crystal	symmetry	case	functional	remark	result
Cu2ZrSe3	C2/m	negative charge carriers (e⁻)	r2SCAN + SOC	The undoped crystal's own electrons and holes change the coefficient by 10 μV/K or more up to 10¹⁸ per cm³ at 600 K and up to 10¹⁹ at 900 K, and the second set's often at heavier doping and lower temperature too. Those values hang on the gap, and on giving electrons and holes the same relaxation time. r2SCAN usually makes a gap too narrow. HSE06 gives these bands a gap of 1.01 eV	Seebeck coefficient (1e+18 cm⁻³ doping, 900 K) -135 μV K⁻¹; Seebeck coefficient (1e+19 cm⁻³ doping, 900 K) -289 μV K⁻¹; Seebeck coefficient (1e+20 cm⁻³ doping, 900 K) -247 μV K⁻¹; Seebeck coefficient (1e+21 cm⁻³ doping, 900 K) -68 μV K⁻¹
Zr2Ni2AlSb	I-42d	for T = 600 K	r²SCAN	-	ω at 50% κ_ph accumulation (100 nm grains) 88 cm^-1; ω at 90% κ_ph accumulation (100 nm grains) 168 cm^-1
CoPd2Te2	Ibam	-	r²SCAN	-	average vibrational frequency of the cobalt atoms 214 cm^-1; average vibrational frequency of the palladium atoms 103 cm^-1; average vibrational frequency of the tellurium atoms 131 cm^-1
Ba2H3Br	P-3m1	at 300 K	r²SCAN	-	a-axis lattice thermal conductivity 2.6 W m-1 K-1; b-direction phonon thermal conductivity k_ph 2.6 W m-1 K-1; lattice thermal conductivity along the c axis 2.3 W m-1 K-1